When Ag2SnSe3 in Cc (temperature: 300, doping: 19) is calculated with scattering in proportion to the density of states in r²SCAN with spin-orbit coupling, the n-type Seebeck coefficient S (10¹⁹ cm⁻³, 300 K, DOS-proportional scattering) is -74 μV K⁻¹ and the p-type Seebeck coefficient S (10¹⁹ cm⁻³, 300 K, DOS-proportional scattering) is 289 μV K⁻¹.